Calculated properties

When InGa2AlSb4 (Amm2) (-1% biaxial strain in the (100) plane) is calculated with MACE-MPA-0 (machine-learned potential), the cell volume per atom is 31 Å^3/atom.

We ran r2SCAN+rVV10 on Ga$_{4}$AlAs$_{2}$Sb$_{3}$ (Cm, no. 8) and found that its heat of formation is -0.3 eV per atom.

We ran PET-MAD-S 1.6 (machine-learned potential) on LaY2In (P4/mmm) and found that its minimum optical phonon frequency ω$_{min}$ at the Γ point (imaginary modes negative) is 74.76 cm^-1.

When Ba$_{2}$SrGa$_{2}$AsP$_{3}$ (Cm, no. 8) is calculated with HSE06, the CBM effective mass is 0.31 m_0.

We ran PBEsol on K$_{3}$NaMoWO$_{8}$ (P3m1, no. 156) (-0.5% strain applied along the [11$\bar{2}$0] axis) (remark: without LO-TO splitting) and found that its highest Γ-point phonon frequency is 942 cm^-1.

When Sn3Pb (Pm-3m) is calculated with PBEsol, the heat of formation is 0.0 eV per atom.

When ordered Cd$_{0.8}$Zn$_{0.2}$Te (Imm2, no. 44) is calculated with Stillinger-Weber (force field), the minimum optical phonon frequency ω$_{min}$ at the Γ point (imaginary modes negative) is 44.27 cm^-1.

We ran HSE06 on SrCaZnAs$_{2}$ (Cmc2$_{1}$, no. 36) ((100) in-plane biaxial strain of +1.6%, no out-of-plane cell relaxation) and found that its minimum optical phonon frequency ω$_{min}$ at the Γ point (imaginary modes negative) is 76.88 cm^-1.